Simulation summary

At the r²SCAN+rVV10 level, a (110) slab of baddeleyite-type TaON shows a surface energy per unit area of 2.17 J/m².
According to r2SCAN, the (100) surface of LiMgTa4O12 (space group Pmmm) has a surface energy per unit area of 1.02 J/m².
According to r2SCAN, a (100) slab of Pr2MgNi2 (space group P4/mbm, No. 127) (no spin) has a surface energy per unit area of 1.11 J/m².
According to r2SCAN, a (331) slab of NaPaIr2 (space group Fm-3m, No. 225) has a surface energy per unit area of 0.98 J/m².
According to r2SCAN, the (10-12) surface of Nd2ZrC2Se (space group P63/mmc) has a surface energy per unit area of 0.90 J/m².
According to r2SCAN, a (10-11) slab of YbCuSb (space group P63/mmc, No. 194) has a surface energy per unit area of 0.98 J/m².
At the r2SCAN level, a (110) slab of AcPtP (space group P213, No. 198) shows a surface energy per unit area of 0.96 J/m².
At the r2SCAN level, a (112) slab of Er3Pt2 (space group I4/mcm, No. 140) shows a surface energy per unit area of 1.21 J/m².
At the r²SCAN+rVV10 level, the (001) surface of LuPd2Ge2 (space group I4/mmm) shows a surface energy per unit area of 1.51 J/m².
According to r2SCAN, a (010) slab of LiAlTiO4 (space group Imma, No. 74) has a surface energy per unit area of 1.73 J/m².
At the r2SCAN level, a (10-10) slab of Zr3Nb2Si3B (space group P63/mcm, No. 193) shows a surface energy per unit area of 2.06 J/m².
According to r2SCAN, a (201) slab of PaON (space group P4/nmm, No. 129) has a surface energy per unit area of 1.34 J/m².
At the PBE level, a (10-12) slab of RbAuTe (space group P63/mmc, No. 194) shows a surface energy per unit area of 0.24 J/m².
According to PBE, a (0001) slab of CsPa3As4 (space group R-3m, No. 166) has a surface energy per unit area of 0.32 J/m².
According to r²SCAN+rVV10, a (103) slab of SrNi2Sb2 (space group I4/mmm, No. 139) (no spin) has a surface energy per unit area of 0.73 J/m².
At the r²SCAN+rVV10 level, a (103) slab of GaZrSe (space group Pnma, No. 62) shows a surface energy per unit area of 0.89 J/m².